| Formula | Case | Theory | Remark | Thermodynamic charge-state transition energy (+1/0) from the valence band top of GaAs [eV] |
|---|---|---|---|---|
| an As vacancy near the interface of Al2O3 on As-terminated GaAs(001) | 3.6 Å into the GaAs from interface 1, the upper As-terminated (001) face of GaAs against Al2O3, at a site bonded to 4 Ga | r2SCAN | one site in one model; a metastable level in HSE06; includes a wider rearrangement of the stack; the defect moves or rebonds away from this site; the same calculation in HSE06 missed its lab check | 0.44 |